DFT (PBEsol) predicts that Sc<sub>6</sub>AgAuIn<sub>4</sub> (I4/mmm) has an E<sub>f</sub> of -0.53 eV atom⁻¹.